Simulation summary

Compound & Symmetry & Theory & Result \\
\hline
Na5Mg2Tl4 & No. 10 & r2SCAN meta-GGA & states at Fermi level with spin-orbit coupling 0.37 per eV per atom \\
ordered Hf0.75Zr0.125Ti0.125 & No. 38 & r2SCAN meta-GGA & states at Fermi level with spin-orbit coupling 0.69 per eV per atom; cohesive energy with spin-orbit coupling 5.77 eV/atom \\
Sc5Co4Sn & No. 123 & r2SCAN meta-GGA & states at Fermi level with spin-orbit coupling 0.32 per eV per atom \\
Pd12Ga3Sb & No. 123 & r2SCAN meta-GGA & states at Fermi level with spin-orbit coupling 0.68 per eV per atom \\
NaHg6In & No. 65 & r2SCAN meta-GGA & states at Fermi level with spin-orbit coupling 0.29 per eV per atom \\
SrMg4Pt & No. 51 & r2SCAN meta-GGA & states at Fermi level with spin-orbit coupling 0.52 per eV per atom \\
La2Pd4Sb3As & P-4m2 & r2SCAN meta-GGA & states at Fermi level with spin-orbit coupling 0.35 per eV per atom \\
Ta2NiAs & No. 11 & r2SCAN meta-GGA & states at Fermi level with spin-orbit coupling 0.49 per eV per atom \\
La2Pt3Al4Si & No. 115 & r2SCAN meta-GGA & states at Fermi level with spin-orbit coupling 0.54 per eV per atom; cohesive energy with spin-orbit coupling 5.26 eV/atom \\
Sc4AuSnN2 & P-6m2 & r2SCAN meta-GGA & states at Fermi level with spin-orbit coupling 0.35 per eV per atom \\
Pt5ZnP & P4/mmm & r2SCAN meta-GGA & states at Fermi level with spin-orbit coupling 0.43 per eV per atom; cohesive energy with spin-orbit coupling 4.80 eV/atom \\
PtZn2Al6 & No. 71 & r2SCAN meta-GGA & states at Fermi level with spin-orbit coupling 0.25 per eV per atom; cohesive energy with spin-orbit coupling 3.64 eV/atom \\
Hf6MnAu2 & Pmc21 & r2SCAN meta-GGA & states at Fermi level with spin-orbit coupling 0.83 per eV per atom \\
SrAu2Ga2Sn & No. 164 & r2SCAN meta-GGA & states at Fermi level with spin-orbit coupling 0.37 per eV per atom \\
Ba2CuTaS6 & No. 164 & r2SCAN meta-GGA & states at Fermi level with spin-orbit coupling 0.29 per eV per atom \\
HfTaNbIr & No. 216 & r2SCAN meta-GGA & states at Fermi level with spin-orbit coupling 0.82 per eV per atom; cohesive energy with spin-orbit coupling 7.07 eV/atom \\
BaCaMgAu2 & I-4m2 & r2SCAN meta-GGA & states at Fermi level with spin-orbit coupling 0.58 per eV per atom \\
cubic CsAuCl3 & - & r²SCAN+rVV10 & states at Fermi level with spin-orbit coupling 0.19 per eV per atom \\
Na3Rh2US6 & No. 12 & r2SCAN meta-GGA & states at Fermi level with spin-orbit coupling 0.08 per eV per atom \\
SrPdPt2Si2 & No. 164 & r2SCAN meta-GGA & states at Fermi level with spin-orbit coupling 0.43 per eV per atom \\
PdPt3Zn4 & No. 139 & r2SCAN meta-GGA & states at Fermi level with spin-orbit coupling 0.19 per eV per atom \\
BaMgAgAu & No. 160 & r2SCAN meta-GGA & states at Fermi level with spin-orbit coupling 0.50 per eV per atom \\
Ta2Mo4Ga3C3 & No. 15 & r2SCAN meta-GGA & states at Fermi level with spin-orbit coupling 0.61 per eV per atom \\
CrGa2Sb2 & No. 72 & r2SCAN meta-GGA & states at Fermi level with spin-orbit coupling 0.10 per eV per atom \\